Calculated properties

Q: What does HSE06 give for lead-site platinum in B1 lead selenide?
A: The distance from the Pt atom to its nearest neighbour, Se (charge +2) is 2.52 Å, the displacement of the Pt atom from the lattice site (charge +2) is 0.05 Å, the distance from the Pt atom to its nearest neighbour, Se (charge 0) is 2.50 Å and the displacement of the Pt atom from the lattice site (charge 0) is 0.00 Å.